| compound | space group | theory | atomic volume [Å³/atom] |
|---|---|---|---|
| monoclinic Li4Cr5Ti3O16 | No. 3 | r²SCAN+U | 10.2 |